Simulation summary

We ran transition-state theory on r2SCAN+rVV10 (no better than guessing on published processes) on the initial uptake of MoOCl4 after the inhibitor ethanol (100 Pa; a full layer wherever it stays) on bare TiN(100) versus amorphous SiO2 with 4.1 OH per nm² (precursor at 10 Pa) (remark: this method missed its lab check on sticking probabilities; first steps on ideal surfaces, not a film's selectivity; one patch of a glass that a learned potential made; the limits are for a further step that takes 1 s or no time; the slab has a lower form; this approach missed its lab check on selectivity; uptake on TiN(100) is rough) and found that its lower-bound estimate of the decadic logarithm of the uptake-rate ratio of TiN(100) to SiO2 at 250 °C is -2.1 and its upper limit of log10 of the uptake rate on TiN(100) over that on SiO2 at 250 °C is 1.2.